Formula	Symmetry	Case	Functional	Result
Mg3Pb5S7Se	Cm, no. 8	neutral Se-on-Pb antisite defect (Se_Pb) (site 2 of 5), 48 atoms per supercell	M11	calculated maximum gap around the Fermi energy 5.198 eV; calculated occupied-unoccupied gap 5.198 eV
CsKNiC4N4	C2/c, no. 15	neutral vacancy on the N sublattice (V_N) (site 1 of 2), 44 atoms per supercell	DFT-r2SCAN	average nearest-neighbor outward relaxation at the defect site -0.171 angstrom; maximum atomic displacement in the host lattice 1.395 angstrom